{"compound": "W transport along the (10-12)/[1-210] symmetric tilt grain boundary in hexagonal close-packed Ru", "method": "DFT-PBEsol", "remark": "the same calculation in r2SCAN missed its lab check", "diffusion barrier of the W_RuV_Ru pair along [1-210] [eV]": 2.41, "diffusion barrier of the W_RuV_Ru pair along [10-1-1] [eV]": 2.75}